First-principles data

We ran WC on Ti4AuIn3 (P4/mmm) and found that its electronic DOS in a window of about ±0.2 eV centered on the Fermi energy is 0.871 states/eV per atom.
When TaPt2 (Cmcm) is calculated with HSE06, the electronic DOS in a window of about ±0.2 eV centered on the Fermi energy is 0.291 states/eV per atom.
When LiIrBi2O6 (R3) ((11-20) biaxial strain, ε = -2.4%) is calculated with LAK, the electronic DOS in a window of about ±0.2 eV centered on the Fermi energy is 0.438 states/eV per atom.
When Tl2VF6 (Fm-3m) (-0.8% [111] uniaxial strain) is calculated with PBEsol+SOC (remark: doubtful: the average over energy may be far from the value at the Fermi level itself, and can even change the other way), the electronic DOS in a window of about ±0.2 eV centered on the Fermi energy is 0.865 states/eV per atom.
When Ti2Zn3Ga (Pmm2) (on the lattice of Zr2Zn3Ga) is calculated with HSE06, the electronic DOS in a window of about ±0.2 eV centered on the Fermi energy is 0.452 states/eV per atom.
When CaLaTi2O6 (R32) is calculated with HSE06, the electronic DOS in a window of about ±0.2 eV centered on the Fermi energy is 0.240 states/eV per atom.
We ran rVV10 on TiSn2Te6 (P-31m) (remark: doubtful: it relaxed to a cell whose proportions differ from the given one's by over 8%) and found that its electronic DOS in a window of about ±0.2 eV centered on the Fermi energy is 0.953 states/eV per atom, its VRH shear modulus G is 7.24 GPa, its Hill-averaged Young's modulus is 20.41 GPa, its elastic modulus C11 is 57.74 GPa, its elastic modulus C12 is 29.29 GPa and its elastic modulus C13 is 30.15 GPa.
When CaPdAlSi2 (I-4m2) (+3.6% biaxial (100) strain at constant perpendicular cell length) is calculated with optB88-vdW, the electronic DOS in a window of about ±0.2 eV centered on the Fermi energy is 0.232 states/eV per atom, the energy relative to the unstrained structure is 29.85 meV/atom and the ⟨σ∥⟩ (tension positive) is 6.889 GPa.
We ran v2-sregTM on ScSbSe (P4/nmm) (+4.5% axial strain along [001] at fixed cross-section) and found that its electronic DOS in a window of about ±0.2 eV centered on the Fermi energy is 0.441 states/eV per atom.
When V4C (I41/amd) is calculated with LAK, the electronic DOS in a window of about ±0.2 eV centered on the Fermi energy is 0.557 states/eV per atom.
We ran WC on LaCu2AsP (I4mm) (at the lattice parameters of LaRu2AsP) and found that its electronic DOS in a window of about ±0.2 eV centered on the Fermi energy is 0.361 states/eV per atom.
We ran PBEsol on NbMoPd (P4/nmm) and found that its electronic DOS in a window of about ±0.2 eV centered on the Fermi energy is 0.683 states/eV per atom.
We ran r²SCAN-L on Mo3Nb (Cmcm) and found that its electronic DOS in a window of about ±0.2 eV centered on the Fermi energy is 0.483 states/eV per atom.
We ran rSCAN on NaCl-type gallium telluride (sheared by +4.5% between the [001] and [110] axes) and found that its electronic DOS in a window of about ±0.2 eV centered on the Fermi energy is 0.407 states/eV per atom, its Fermi-surface average of vF is 11.00 10⁵ m/s, its energy relative to the unstrained structure is 3.918 meV/atom and its shear stress component is 1.250 GPa.
When CuIn2 (P4/mmm) is calculated with PBEsol, the electronic DOS in a window of about ±0.2 eV centered on the Fermi energy is 0.346 states/eV per atom, the Fermi-surface average of vF is 11.52 10⁵ m/s, the polarization-averaged intraband plasma energy is 8.344 eV, the in-plane Drude plasma frequency is 8.023 eV, the Drude plasma frequency for light polarized along c is 8.952 eV and the direction-averaged resistivity scaling figure of merit (ρ0λ) is 9.072 10⁻¹⁶ Ω m².
When 2H-vanadium ditelluride is calculated with LDA, the electronic DOS in a window of about ±0.2 eV centered on the Fermi energy is 0.814 states/eV per atom, the electron spin polarization in an energy window around EF is -18.15 % and the maximum site-projected spin moment is 0.560 Bohr magnetons.